{"compound": "CuAuCa4", "space_group": "#97", "system": "under biaxial strain of -2% in the (001) plane", "method": "r²SCAN", "lowest q = 0 optical phonon frequency ν_opt (minus sign if imaginary) [cm^-1]": -32.16}
{"compound": "AgScSeTe", "space_group": "#166", "method": "GGA-PBEsol", "lowest q = 0 optical phonon frequency ν_opt (minus sign if imaginary) [cm^-1]": 56.06}
{"compound": "Zn2Mg2S3Te", "space_group": "#38", "method": "PBE0+SOC", "lowest q = 0 optical phonon frequency ν_opt (minus sign if imaginary) [cm^-1]": 53.89}
{"compound": "1T-vanadium diselenide", "system": "under biaxial strain of +0.8% in the (0001) plane", "method": "rVV10", "lowest q = 0 optical phonon frequency ν_opt (minus sign if imaginary) [cm^-1]": 134.7}